First-principles data

We ran r²SCAN on GaAl2B2As5 (space group R3m) and found that its mass per unit volume is 4.496 g/cm^3, its nearest-neighbor distance averaged over all atoms is 2.233 Å, its lattice parameter a is 3.763 Å, its c is 46.98 Å and its avg. NN distance at the Ga site (4 neighbors) is 2.389 Å.
When germanium ditelluride (space group P$\bar{3}$m1) (fixed PtTe$_{2}$ cell) is calculated with PBEsol (remark: without LO-TO splitting), the highest-frequency Γ mode without LO–TO splitting is 186 cm^-1.